{"formula": "Ba2Ir3As4", "sg": "Fmmm", "xc": "r²SCAN", "mean atomic volume [Å^3/atom]": 23.7}
{"formula": "K3Pd2H4", "sg": "Cmcm", "xc": "r²SCAN", "mean atomic volume [Å^3/atom]": 18.0}
{"formula": "NiSe2Br", "sg": "C2/m", "xc": "r2SCAN+rVV10", "mean atomic volume [Å^3/atom]": 22.5}
{"formula": "RbCaVBr6", "sg": "P312", "xc": "r2SCAN+U+rVV10", "mean atomic volume [Å^3/atom]": 35.2}
{"formula": "RaSrEuSbO6", "sg": "C2/c", "xc": "r²SCAN", "mean atomic volume [Å^3/atom]": 15.2}
{"formula": "Tl2MgO4", "sg": "Imma", "xc": "r²SCAN", "mean atomic volume [Å^3/atom]": 13.7}
{"formula": "Mg2ZnNiO4", "sg": "P2/m", "xc": "r2SCAN+U", "mean atomic volume [Å^3/atom]": 9.4}
{"formula": "Sc2FeB6", "sg": "Pbam", "xc": "r²SCAN", "mean atomic volume [Å^3/atom]": 9.0}
{"formula": "Na4TlCu3F12", "sg": "Im-3", "xc": "r2SCAN+U", "mean atomic volume [Å^3/atom]": 13.2}
{"formula": "Mg3UN4", "sg": "I4/mmm", "xc": "r²SCAN", "mean atomic volume [Å^3/atom]": 11.4}
{"formula": "Mo3CrRh4", "sg": "I4/mmm", "xc": "r²SCAN", "mean atomic volume [Å^3/atom]": 14.2}
{"formula": "InSn4Te5", "sg": "Immm", "xc": "r2SCAN+rVV10", "mean atomic volume [Å^3/atom]": 31.3}
{"formula": "BaBi3Sb", "sg": "P-1", "xc": "r2SCAN+rVV10", "mean atomic volume [Å^3/atom]": 34.9}
{"formula": "TaCrAl", "sg": "Imma", "xc": "r²SCAN", "mean atomic volume [Å^3/atom]": 15.1}
{"formula": "PaGeO4Br", "sg": "C2/m", "xc": "r²SCAN", "mean atomic volume [Å^3/atom]": 16.6}
{"formula": "MnSe2Br", "sg": "C2/m", "xc": "r2SCAN+rVV10", "mean atomic volume [Å^3/atom]": 23.5}
{"formula": "Ba2GaSnN", "sg": "P21/m", "xc": "r2SCAN+rVV10", "mean atomic volume [Å^3/atom]": 29.0}
{"formula": "Ca2RhTaO6", "sg": "P21/c", "xc": "r²SCAN", "mean atomic volume [Å^3/atom]": 11.7}
{"formula": "La2Ir9Al16", "sg": "Immm", "xc": "r²SCAN", "mean atomic volume [Å^3/atom]": 16.2}
{"formula": "Li5CeTe4", "sg": "Immm", "xc": "r2SCAN+rVV10", "mean atomic volume [Å^3/atom]": 27.3}
{"formula": "CuGa2Se3I", "sg": "Cm", "xc": "r2SCAN+rVV10", "mean atomic volume [Å^3/atom]": 24.9}
{"formula": "AuSb2O6", "sg": "P42/mnm", "xc": "r²SCAN", "mean atomic volume [Å^3/atom]": 12.3}
{"formula": "Ta5Al3B", "sg": "P63/mcm", "xc": "r²SCAN", "mean atomic volume [Å^3/atom]": 15.6}
{"formula": "ScCoRh2Ga4", "sg": "R-3m", "xc": "r²SCAN", "mean atomic volume [Å^3/atom]": 14.9}